Simulation summary

Compound, Space group, Case, Functional, Remark, Result
rhombohedral YZnPO, "R-3m, #166", "neutral O vacancy, O-rich chemical potentials", r²SCAN, -, unrelaxed defect formation energy 6.67 eV; change in total magnetic moment 0.0 μ_B
tetragonal Cu2GaBS4, "I-4, #82", "Ga vacancy, at the chemical potential limit most favorable to the defect", r²SCAN with HSE06 band edges, further charges may be stable, formation energy E_f of the defect with charge +1 for a Fermi level at the top of the valence band 2.63 eV; formation energy E_f of the defect with charge -3 for a Fermi level at the top of the valence band 5.31 eV